Computed values

Formula  Symmetry  Functional  Remark  Result
SrBiPO6  P312  PBEsol  -  bulk modulus 105 GPa
Ba2Bi2O2Te3  C2/m  PBEsol  doubtful  mean electronic relative permittivity 12.24; long-wavelength refractive index (mean over directions) 3.498
Sr2BiSbO6  R-3  HISS  -  volume 14.5 Å³ per atom
CuCdAlS3  Cm  r2SCAN  -  volume 20.5 Å³ per atom
Ni5Cu  P4/mmm  r2SCAN  without LO-TO splitting  highest zone-center phonon frequency 298 cm⁻¹
Sr2MnMgO2Se2  Cm  WC  -  largest spin moment on one atom 4.205 μB
AgNi2VS4  P-42m  PBEsol  -  density of states within about 0.2 eV of the Fermi level 0.803 states/eV per atom; spin polarisation near the Fermi level -45.70 %; shear modulus (Hill average) 15.69 GPa; Young's modulus (Hill average) 42.29 GPa; elastic constant C11 99.94 GPa; elastic constant C12 20.55 GPa
Pb3CdSe3Te  R3m  MACE-MPA-0 (machine-learned potential)  -  lowest optical phonon at the zone centre (negative if imaginary) 34.09 cm⁻¹